Computed values

compound; case; theory; shortest oxygen–ruthenium distance, from the molecule to the surface [Å]; shortest hydrogen–oxygen distance, from the molecule to the surface [Å]; net Bader charge on the adsorbed molecule [e]
bare ruthenium(0001); "H2O adsorbed on a full inhibitor layer of trimethoxy(propyl)silane (bound by Si(nPr)(OMe)3 → SiC6H15O3* + ½ H2; 1.9 per nm²), surface cell area 1.57 nm²"; r²SCAN+rVV10; 2.25; 1.73; 0.03